Zn4Te2SSe (Amm2) (at 4 GPa) was studied in PBE+D4+SOC, where its average electron effective mass equals 0.13 mₑ.